{"compound": "NiSrS3", "space_group": "P6_3/mmc, hexagonal", "method": "DFT-PBEsol", "electronic DOS in a window of about ±0.4 eV centered on the Fermi energy [states/eV per atom]": 0.567, "max. Γ phonon freq. (computed cell) [cm-1]": 358.3}